formula  symmetry  system  theory  result  experimental value
W  Im-3m, #229  -  LAK  density of states within about 0.2 eV of the Fermi energy 0.348 states/eV per atom; mean Fermi speed 8.757 10⁵ m/s; Hill shear modulus 150.9 GPa; isotropic Young's modulus in the Voigt–Reuss–Hill (VRH) scheme 388.8 GPa; elastic stiffness coefficient c11 534.5 GPa; elastic stiffness coefficient c12 191.8 GPa  shear modulus 151.4 GPa (single crystal), Young's modulus 400 GPa (bcc), C11 501 GPa (bcc), C12 205 GPa (bcc)
AgGaSeTe  P3m1, #156  -1.6% uniaxial strain along [0001]  PBE+D3  density of states within about 0.2 eV of the Fermi energy 0.356 states/eV per atom; mean Fermi speed 6.308 10⁵ m/s  -
NiAs-type MoN  P63/mmc  +6.75% shear strain between [1-100] and [11-20]  PBEsol  density of states within about 0.2 eV of the Fermi energy 0.492 states/eV per atom; mean Fermi speed 6.737 10⁵ m/s; E_strain 29.17 meV atom⁻¹; tangential stress 13.76 GPa  -
CrRh3  Pm-3m, #221  -  PBEsol  density of states within about 0.2 eV of the Fermi energy 0.903 states/eV per atom; mean Fermi speed 4.848 10⁵ m/s; spin polarization ratio near the Fermi energy 39.62 %; largest local magnetic moment (spin contribution) 1.620 μB  -
Mg2PdAl  F-43m, #216  -  r2SCAN  density of states within about 0.2 eV of the Fermi energy 0.238 states/eV per atom; mean Fermi speed 10.80 10⁵ m/s  -
TiHf2NbC4  C2/m, #12  +1.6% biaxial strain in the (100) plane  PBEsol  density of states within about 0.2 eV of the Fermi energy 0.244 states/eV per atom; E_strain 10.17 meV atom⁻¹; mean in-plane stress (negative in compression) 8.753 GPa  -
TaNb3  Fm-3m, #225  -1% biaxial strain in the (001) plane  PBEsol  density of states within about 0.2 eV of the Fermi energy 1.430 states/eV per atom; mean Fermi speed 5.383 10⁵ m/s; E_strain 3.181 meV atom⁻¹; mean in-plane stress (negative in compression) -2.667 GPa  -
Mo2ReS3Se3  -  sheet  MS2  density of states within about 0.2 eV of the Fermi energy 0.406 states/eV per atom  -
PtPdGeSi  P21/m  -0.5% biaxial strain in the (001) plane  PBE  density of states within about 0.2 eV of the Fermi energy 0.292 states/eV per atom; E_strain 0.529 meV atom⁻¹; mean in-plane stress (negative in compression) -0.955 GPa  -
SrRuO3  Imma  -  r2SCAN  density of states within about 0.2 eV of the Fermi energy 0.238 states/eV per atom; spin polarization ratio near the Fermi energy -98.84 %; largest local magnetic moment (spin contribution) 1.425 μB  SrRuO3 (perovskite, Pnma): ordered moment 1.4 μB (for Ru, neutron diffraction)
W4Mo3  Fmm2, #42  -1% uniaxial strain along [010]  PBEsol  density of states within about 0.2 eV of the Fermi energy 0.506 states/eV per atom; E_strain 1.863 meV atom⁻¹; stress along the uniaxial loading direction (positive for tension) -3.640 GPa  -
CdCuS2  R3m  -  r2SCAN  density of states within about 0.2 eV of the Fermi energy 0.583 states/eV per atom; mean Fermi speed 3.709 10⁵ m/s  -